r2SCAN+rVV10 gives the band of the O-H stretch of hydrogen-bonded OH bonded to Hf and Si (mixed with the O-H stretch of hydrogen-bonded OH bonded to Si; one mode per cell) at the reacting site after the step O-HfI3* + H2O → O-HfI2(OH)* + HI (earlier: HfI4 binds at O-H and loses I as HI) on α-cristobalite SiO2(101) with 4.9 single silanols per nm² (1.6 nm² cell) (remark: the product may have lower forms) an average interatomic distance in the bonds that stretch of 0.980 Å, an interatomic force constant along the bond axis, from the Cartesian Hessian of 42.1 eV/Å², a participation of the named motion in the band of 72 % and a hydrogen-bonding distance r(H···O) of 2.10 Å.